Simulation summary

monoclinic Ni3Sn(PO4)4 (10-1) surface (space group Pm, #6), outermost layer half a layer of O, subsurface NiO, from the bulk band edges | r2SCAN meta-GGA | ionization energy 7.35 eV